Computed values

We ran r2SCAN+rVV10 on the (201) surface of BiPa2S6 (No. 12) and found that its γ_surf is 0.3 J/m^2.
We ran r2SCAN on the (010) surface of Zr2Ir3Pt3 (No. 47) and found that its γ_surf is 2.7 J/m^2.
When the (013) surface of VCoSi (Pnma) is calculated with r2SCAN, the γ_surf is 2.7 J/m^2.
When the (001) surface of BaSrHfFePN2H (P4/nmm) is calculated with r2SCAN, the γ_surf is 0.2 J/m^2.
When the (10-12) surface of V9Os3Ir2B22 (No. 187) is calculated with r2SCAN, the γ_surf is 3.4 J/m^2.
We ran r2SCAN on the (2-1-16) surface of NiAl2SiO6 (No. 146) and found that its γ_surf is 1.7 J/m^2.
When the (116) surface of Zr3V2CrAs3 (No. 139) is calculated with PBEsol, the γ_surf is 1.7 J/m^2.
We ran r2SCAN on the (131) surface of YMn2GaZr2N6 (No. 8) (remark: may be polar) and found that its γ_surf is 1.5 J/m^2.
We ran r2SCAN on the (211) surface of Hg2SiOF6 (No. 227) and found that its γ_surf is 0.5 J/m^2.
When the (510) surface of Fe9Co4 (No. 87) is calculated with r2SCAN, the γ_surf is 2.7 J/m^2.
When the (010) surface of Cd2(SeO3)(SeO4) (Cm) is calculated with r2SCAN, the γ_surf is 0.5 J/m^2.
We ran r2SCAN on the (10-10) surface of ZnInSnSb3 (No. 156) and found that its γ_surf is 0.5 J/m^2.
When the (01-18) surface of BaCa2MnPHF4 (No. 166) is calculated with r2SCAN, the γ_surf is 0.4 J/m^2.
When the (01-13) surface of MgZnSe2 (No. 156) is calculated with r2SCAN, the γ_surf is 0.5 J/m^2.
We ran r2SCAN on the (010) surface of Be9BO9N (No. 8) and found that its γ_surf is 1.7 J/m^2.
When the (201) surface of Cs3LiAg2Bi2 (No. 12) is calculated with r2SCAN, the γ_surf is 0.2 J/m^2.